First-principles data

formula	system	functional	remark	E$_{vac}$ − E$_{CBM}$ [eV]
ordered Mg$_{0.5}$Zn$_{0.5}$Cl$_{2}$	two-dimensional (2D) nanosheet	SCAN	-	3.23
CdI$_{2}$	two-dimensional (2D) nanosheet, ε$_{biax}$ = +1.5% in plane	HSE06@PBE	-	3.50
GaSe	two-dimensional (2D) nanosheet	HSE06@PBE	-	3.69
WO2	sheet	DFT-PBE	-	5.08
CrOBr	two-dimensional (2D) nanosheet	DFT-PBEsol	-	4.64
WS$_{2}$	two-dimensional (2D) nanosheet	DFT-PBE	-	3.90
Bi2S3	sheet, +1% biaxial strain in its plane	DFT (LDA)	-	5.67
MoS2	sheet, +2% biaxial strain in its plane	hybrid DFT (HSE06)	-	4.38
SnSb2Te4	sheet, +1% biaxial strain in its plane	PBE+SOC	-	4.47
HfSnS$_{2}$Se$_{2}$	two-dimensional (2D) nanosheet, uniaxial strain of -2% in the sheet plane, transverse to the shortest primitive vector	hybrid DFT (HSE06)	doubtful	6.03
WSSe	two-dimensional (2D) nanosheet, uniaxial strain of +1% parallel to the shortest primitive vector	DFT (r2SCAN)	-	3.86
HgGeBr$_{5}$Cl	two-dimensional (2D) nanosheet	DFT-PBEsol	doubtful	5.32